compound	space group	system	functional	result
greenockite (CdS)	-	(10-10) surface, 10.9 Å thick layer	DFT (PBE)	mean nearest-neighbour (NN) spacing 2.509 Å; film thickness measured between the outermost atomic centers 8.895 Å; shortest interatomic distance 2.438 Å
mohite (SnCu<sub>2</sub>S<sub>3</sub>)	-	(010) surface, 17.5 Å thick layer	r2SCAN meta-GGA	mean nearest-neighbour (NN) spacing 2.297 Å; film thickness measured between the outermost atomic centers 15.71 Å; shortest interatomic distance 2.207 Å
Al<sub>2</sub>CO(11-20) surface	No. 160	9.7 Å thick layer	DFT (PBEsol)	mean nearest-neighbour (NN) spacing 1.876 Å; film thickness measured between the outermost atomic centers 8.474 Å; shortest interatomic distance 1.808 Å
ZnTe	-	slab cut parallel to the (10-10) plane, thickness of about 11 Å, with substitution of the outermost Te by Se	DFT (PBEsol)	mean nearest-neighbour (NN) spacing 2.501 Å; vertical height h between the lowest and highest atoms 8.474 Å; first-neighbor distance from a substitutional site to the film's host atoms 2.338 Å